Simulation summary

1. amorphous indium gallium zinc oxide with an atomic ratio of In:Ga:Zn = 2:1:2, Ga atom (bonded to 5 O at 1.88 to 2.04 Å), defect-free, quenched sample 1: LAK on r²SCAN geometries (remark: such values missed their lab check; a learned potential made the glass) quadrupole interaction constant C_Q of the ⁷¹Ga nucleus 13.6 MHz
2. amorphous InGaZnO4, Ga atom (bonded to 4 O; 3.49 Å from the defect) at an O vacancy holding two H (charge 0; as two H on metals; the missing O was bonded to 2 Ga and 1 Zn; nearest metals Ga at 1.7 Å, Ga at 1.9 Å, Zn at 2.0 Å, Zn at 3.8 Å and In at 3.9 Å): r²SCAN (remark: such values missed their lab check; a learned potential made the glass) quadrupole interaction constant C_Q of the ⁷¹Ga nucleus 10.8 MHz, EFG asymmetry parameter η 0.43
3. amorphous indium gallium zinc oxide with an atomic ratio of In:Ga:Zn = 2:1:1, Ga atom (bonded to 4 O; 3.55 Å from the defect) at an O vacancy holding one H (charge +1; as H on metal; the missing O was bonded to 2 In and 1 Ga; nearest metals In at 2.1 Å, In at 2.1 Å, Ga at 2.8 Å, Zn at 3.7 Å and Ga at 3.9 Å): HSE06 on r²SCAN geometries (remark: such values missed their lab check; a learned potential made the glass; includes a lasting rearrangement of the glass) quadrupole interaction constant C_Q of the ⁷¹Ga nucleus 14.6 MHz
4. amorphous indium gallium zinc oxide with an atomic ratio of In:Ga:Zn = 1:2:1, Ga atom (bonded to 4 O; 3.33 Å from the defect) at an O vacancy (charge 0; the missing O was bonded to 2 Ga and 1 Zn; nearest metals Zn at 1.6 Å, Ga at 1.6 Å, Ga at 1.6 Å, Ga at 3.1 Å and Ga at 3.3 Å): r²SCAN (remark: such values missed their lab check; a learned potential made the glass) quadrupole interaction constant C_Q of the ⁷¹Ga nucleus -7.8 MHz, EFG asymmetry parameter η 0.24
5. amorphous Ga2O3, Ga atom (bonded to 4 O; to 5 O without the defect; 2.39 Å from the defect) at an O vacancy holding one H (charge +1; as H on metal; the missing O was bonded to 3 Ga; nearest metals Ga at 1.7 Å, Ga at 1.8 Å, Ga at 2.4 Å, Ga at 3.0 Å and Ga at 3.1 Å): r²SCAN (remark: such values missed their lab check; a learned potential made the glass; includes a lasting rearrangement of the glass) quadrupole interaction constant C_Q of the ⁷¹Ga nucleus -21.8 MHz, EFG asymmetry parameter η 0.72
6. amorphous Ga-Zn mixed oxide with a molar Ga-to-Zn ratio of 1:1, Ga atom (bonded to 4 O; 3.28 Å from the defect) at an O vacancy (charge 0; the missing O was bonded to 2 Ga and 1 Zn; nearest metals Ga at 1.4 Å, Zn at 1.8 Å, Ga at 2.1 Å, Ga at 3.3 Å and Zn at 3.3 Å): r²SCAN (remark: such values missed their lab check; a learned potential made the glass) quadrupole interaction constant C_Q of the ⁷¹Ga nucleus -16.2 MHz, EFG asymmetry parameter η 0.62
7. amorphous Ga-Zn oxide (Ga:Zn = 1:5), Ga atom (bonded to 4 O at 1.78 to 1.97 Å), defect-free, quenched sample 1: HSE06 on r²SCAN geometries (remark: such values missed their lab check; a learned potential made the glass) quadrupole interaction constant C_Q of the ⁷¹Ga nucleus 28.0 MHz
8. amorphous In-Ga mixed oxide with a molar In-to-Ga ratio of 1:1, Ga atom (bonded to 4 O at 1.83 to 1.85 Å), defect-free, quenched sample 4: r²SCAN with semicore states (remark: such values missed their lab check; a learned potential made the glass) quadrupole interaction constant C_Q of the ⁷¹Ga nucleus 14.0 MHz
9. amorphous indium gallium zinc oxide with an atomic ratio of In:Ga:Zn = 1:3:2, Ga atom (bonded to 4 O; to 5 O without the defect; 2.50 Å from the defect) at interstitial H (charge -1; as H on metal; nearest metals Zn at 1.7 Å, Zn at 2.1 Å, Ga at 2.5 Å, In at 3.2 Å and Zn at 3.4 Å): LAK on r²SCAN geometries (remark: such values missed their lab check; a learned potential made the glass; usually not the lowest form at this charge) quadrupole interaction constant C_Q of the ⁷¹Ga nucleus 33.8 MHz
10. amorphous In-Ga-Zn oxide (In:Ga:Zn = 4:2:3), Ga atom (bonded to 5 O at 1.88 to 2.05 Å), defect-free, quenched sample 5: HSE06 on r²SCAN geometries (remark: such values missed their lab check; a learned potential made the glass) quadrupole interaction constant C_Q of the ⁷¹Ga nucleus 9.9 MHz
11. amorphous Ga-Zn mixed oxide with a molar Ga-to-Zn ratio of 2:1, Ga atom (bonded to 4 O; 2.81 Å from the defect) at an O vacancy holding two H (charge +2; as one H on metal and a hydroxyl; the missing O was bonded to 3 Ga; nearest metals Ga at 1.6 Å, Ga at 2.0 Å, Ga at 2.3 Å, Zn at 3.1 Å and Ga at 3.2 Å): HSE06 on r²SCAN geometries (remark: such values missed their lab check; a learned potential made the glass) quadrupole interaction constant C_Q of the ⁷¹Ga nucleus -20.9 MHz
12. amorphous In-Ga-Zn oxide (In:Ga:Zn = 2:3:1), Ga atom (neighbours O at 1.85, 1.86 and 1.86 Å; H at 1.61 Å; nearest metal Ga at 3.08 Å; 1.61 Å from the defect) at an O vacancy holding one H (charge +1; as H on metal; the missing O was bonded to 1 In, 2 Ga and 1 Zn; nearest metals Ga at 2.0 Å, Ga at 2.2 Å, Zn at 2.2 Å, In at 2.6 Å and Ga at 2.9 Å): LAK on r²SCAN geometries (remark: such values missed their lab check; a learned potential made the glass; includes a lasting rearrangement of the glass) quadrupole interaction constant C_Q of the ⁷¹Ga nucleus 22.3 MHz, EFG asymmetry parameter η 0.47
13. amorphous indium gallium zinc oxide with an atomic ratio of In:Ga:Zn = 1:1:4, Ga atom (bonded to 5 O; 3.82 Å from the defect) at an O vacancy holding one H (charge -1; as H on metal; the missing O was bonded to 1 Ga and 2 Zn; nearest metals Zn at 1.6 Å, Zn at 1.7 Å, Zn at 2.1 Å, Zn at 2.2 Å and Zn at 3.3 Å): HSE06 on r²SCAN geometries (remark: such values missed their lab check; a learned potential made the glass; it may ionize in a larger cell; metals trap two of the electrons, and in HSE06 such forms are almost never as stable as charge +1; includes a lasting rearrangement of the glass) quadrupole interaction constant C_Q of the ⁷¹Ga nucleus 11.5 MHz
14. amorphous indium gallium zinc oxide with an atomic ratio of In:Ga:Zn = 1:3:6, Ga atom (bonded to 4 O; 2.07 Å from the defect) at an O vacancy (charge +2; the missing O was bonded to 1 Ga and 3 Zn; nearest metals Ga at 2.1 Å, Zn at 2.4 Å, Zn at 2.4 Å, Zn at 2.6 Å and Zn at 2.9 Å): LAK on r²SCAN geometries (remark: such values missed their lab check; a learned potential made the glass; includes a lasting rearrangement of the glass) quadrupole interaction constant C_Q of the ⁷¹Ga nucleus 19.9 MHz
15. amorphous In-Ga mixed oxide with a molar In-to-Ga ratio of 2:1, Ga atom (bonded to 5 O; 3.97 Å from the defect) at interstitial H (charge -1; as a hydroxyl; nearest metals Ga at 2.4 Å, In at 2.6 Å, In at 2.6 Å, Ga at 2.8 Å and In at 2.9 Å): r²SCAN (remark: such values missed their lab check; a learned potential made the glass; metals trap two of the electrons, and in HSE06 such forms are almost never as stable as charge +1) quadrupole interaction constant C_Q of the ⁷¹Ga nucleus -5.0 MHz, EFG asymmetry parameter η 0.33
16. amorphous In-Ga-Zn oxide (In:Ga:Zn = 5:1:6), Ga atom (bonded to 4 O; 2.74 Å from the defect) at interstitial H (charge -1; as a hydroxyl; nearest metals Zn at 2.3 Å, Zn at 2.3 Å, Zn at 2.5 Å, In at 2.6 Å and Ga at 2.7 Å): LAK on r²SCAN geometries (remark: such values missed their lab check; a learned potential made the glass; it may ionize in a larger cell; metals trap two of the electrons, and in HSE06 such forms are almost never as stable as charge +1; includes a lasting rearrangement of the glass) quadrupole interaction constant C_Q of the ⁷¹Ga nucleus -9.4 MHz